First-principles data

Crystal	Space group	Case	Theory	Remark	Result
Cu2ZnSnTe2Se2	C2	-	HSE06	-	mean atomic volume 26.1 A^3/atom
Li2PtIn intermetallic	F-43m	-	r2SCAN	-	mean atomic volume 15.8 A^3/atom
lutetium aluminum molybdenum oxide (Lu17Al6MoO36)	P1	(001) slab	r2SCAN	may be polar	surface energy 1.53 J/m²
CdAlAsTe	R3m	neutral missing Te atom	r2SCAN+rVV10	-	vacancy-induced change in total magnetic moment 0.00 μ_B